Simulation summary

Crystal, Symmetry, Case, Functional, Remark, Result
the gas-phase dissociation TiF(OH)3⁻ → Ti(OH)3 + F⁻, -, -, ωB97M-V//ωB97X-D3(BJ), not checked against measurements, dissociation energy at 0 K 3.06 eV
reduced-density amorphous InGaZnO4 (ρ = 5.24 g cm⁻³), -, "O atom (bonded to 1 In, 1 Ga and 2 Zn; 3.01 Å from the defect) at interstitial H (charge -1; as H on metal; nearest metals In at 1.9 Å, In at 2.1 Å, Ga at 3.1 Å, Ga at 3.1 Å and Zn at 3.4 Å)", r2SCAN meta-GGA, such values missed their lab check; a learned potential made the glass; usually not the lowest form at this charge, quadrupole coupling C_Q of ¹⁷O 2.06 MHz; field-gradient asymmetry η 0.70
a-Si3N4 surface at coverages of 4.3 nm⁻² for NH2 and 4.3 nm⁻² for NH, -, "Si atom (in C3H9Si; bonded to 3 C, and to N of the surface) of reacted SiHMe3 (split into C3H9Si (on N) and H (on Si)), adsorbed at a surface density of 0.86 × 10¹⁴ per cm²", r²SCAN on r²SCAN+rVV10 geometries, "one small patch, and a learned potential made the glass; the surface is metastable, as it has a lower form; other products may be lower", "Bader charge of Si (ground state) 2.87 e; Bader charge of Si (with the core hole, counting its charge) 2.13 e; adsorbate's gain of Bader electrons with the core hole (which overstates the charge transfer) 0.30"
Al2CaZn2, #139, "no grain boundaries, completely diffuse surface scattering, orientation average", r²SCAN + a Boltzmann size-effect model, not checked against measurements; its bulk resistivity comes from a calculation that missed its lab check, thin-film resistivity at 295 K (5 nm thick) 19.7 μΩ cm; thin-film resistivity at 295 K (10 nm thick) 14.4 μΩ cm; thin-film resistivity at 295 K (20 nm thick) 11.5 μΩ cm; thin-film resistivity at 295 K (50 nm thick) 9.72 μΩ cm